When AuCs2H in #166 is calculated with r²SCAN, the direction-averaged hole mass m_h (harmonic mean) is 0.707 m_e.